First-principles data

## CuSiO3 (space group Pmma), Se substituting for Cu, 1 in 8
r2SCAN-L results
remark: not the ground state
net spin magnetic moment per cell: 7 μB
largest local spin magnetic moment μ_spin: 0.683 μB

## Cd4Zn2Se3Te3 (space group P3m1), Hg substituting for Cd (site 4 of 4), 1 in 12
hybrid DFT (HSE06) results
theoretical largest energy gap near the Fermi level: 1.029 eV
theoretical HOMO-LUMO energy gap ΔE_HL: 1.029 eV

## hexagonal GeSi2 (space group P63/mmc), neutral Si vacancy (next to 4 Si), Si-rich environment, 36 atoms per supercell
DFT (LDA) results
remark: doubtful: it includes the strain energy of another functional's geometry
energy of formation: 3.4 eV

## orthorhombic TaCo6Al5 (space group Cmmm)
DFT (r2SCAN) results
magnetization M: 0.2 μ_B/atom